Computed values

crystal	symmetry	theory	remark	E_mix (ref. CuAlSeS and CuAlTeS, both P-4) [meV/atom]
Cu2Al2TeSeS2	P1, No. 1	r2SCAN-L	doubtful: it includes the strain energy of another functional's geometry	5.025